{"compound": "zinc-blende cadmium(II) telluride", "space_group": "F4̄3m, cubic", "system": "under biaxial strain of -0.5% in the (001) plane", "method": "GLLB-SC", "hole effective mass (harmonic mean over directions) [m₀]": 0.198, "experiment": "unstrained CdTe (zincblende, F-43m): hole mass = 0.66 m_e"}
{"compound": "cubic gallium monophosphide", "method": "GGA-PBEsol", "hole effective mass (harmonic mean over directions) [m₀]": 0.206, "GH [GPa]": 53.01, "E_VRH [GPa]": 131.6, "elastic stiffness constant C11 [GPa]": 134.2, "elastic stiffness constant C12 [GPa]": 59.99, "experiment": "hole mass = 0.67 m_e (300 K), shear modulus = 56 GPa (polycrystal, 298 K), Young's modulus = 142.9 GPa (zincblende, isotropic polycrystal average), C11 = 140.5 GPa (cubic), C12 = 62.53 GPa (zincblende, single crystal, 300 K, n-type, 1-8e16 cm-3)"}
{"compound": "half-Heusler titanium nickel stannide", "system": "at a pressure of 5 GPa", "method": "GGA-PBEsol", "hole effective mass (harmonic mean over directions) [m₀]": 0.906}
{"compound": "WZ aluminium arsenide", "method": "GGA-PBE", "hole effective mass (harmonic mean over directions) [m₀]": 0.270}
{"compound": "tetragonal rutile tin(IV) oxide", "system": "under biaxial strain of +1.5% in the (001) plane", "method": "TPSS", "hole effective mass (harmonic mean over directions) [m₀]": 1.441, "strain energy [meV atom⁻¹]": 4.627, "mean in-plane stress σ∥ (positive = tensile) [GPa]": 4.114}
{"compound": "LiNCO", "space_group": "R3m, rhombohedral", "method": "TASK", "hole effective mass (harmonic mean over directions) [m₀]": 2.318}
{"compound": "ZrSiC2", "space_group": "R3m", "method": "GGA-PBE", "hole effective mass (harmonic mean over directions) [m₀]": 0.737}
{"compound": "ordered Ge₀.₅Si₀.₅C", "space_group": "P6̄m2, hexagonal", "system": "[11̄00] axis strained uniaxially by -3%", "method": "PBE+D3(BJ)", "hole effective mass (harmonic mean over directions) [m₀]": 0.927, "strain energy [meV atom⁻¹]": 17.34, "axial stress under uniaxial loading (tensile positive) [GPa]": -12.32}
{"compound": "GaBP₂", "space_group": "P3m1, trigonal", "method": "GGA-PBEsol", "remark": "doubtful: the gap is so narrow that the bands may be inverted", "hole effective mass (harmonic mean over directions) [m₀]": 0.320}
{"compound": "ordered Ge₀.₂₅Si₀.₇₅", "space_group": "P3m1, trigonal", "system": "under biaxial strain of -0.8% in the (0001) plane", "method": "GFN1-xTB (tight binding)", "hole effective mass (harmonic mean over directions) [m₀]": 0.324, "strain energy [meV atom⁻¹]": 1.657, "mean in-plane stress σ∥ (positive = tensile) [GPa]": -1.475}
{"compound": "boron nitride", "space_group": "F4̄3m, cubic", "system": "under biaxial strain of +2% in the (001) plane", "method": "BLYP", "hole effective mass (harmonic mean over directions) [m₀]": 0.533, "strain energy [meV atom⁻¹]": 11.98, "mean in-plane stress σ∥ (positive = tensile) [GPa]": 16.06}
{"compound": "ordered Na₀.₂₅Li₀.₇₅Br", "space_group": "Pm3̄m, cubic", "method": "GGA-PBEsol", "remark": "doubtful", "hole effective mass (harmonic mean over directions) [m₀]": 0.866}
{"compound": "lithium iodide", "space_group": "Fm3̄m, cubic", "system": "under biaxial strain of +1.5% in the (001) plane", "method": "PBE+D3", "hole effective mass (harmonic mean over directions) [m₀]": 0.695, "strain energy [meV atom⁻¹]": 1.646, "mean in-plane stress σ∥ (positive = tensile) [GPa]": 0.637}
{"compound": "cristobalite-type boron orthophosphate", "system": "under biaxial strain of +1% in the (100) plane", "method": "PBEsol+D3", "remark": "doubtful", "hole effective mass (harmonic mean over directions) [m₀]": 3.863}
{"compound": "Ruddlesden-Popper dibarium stannate", "system": "[001] axis strained uniaxially by +1.6%", "method": "GLLB-SC", "hole effective mass (harmonic mean over directions) [m₀]": 1.821}
{"compound": "3C-carborundum", "space_group": "F4̄3m, cubic", "method": "LDA", "hole effective mass (harmonic mean over directions) [m₀]": 0.502, "experiment": "hole mass = 0.45 m_e (3C)"}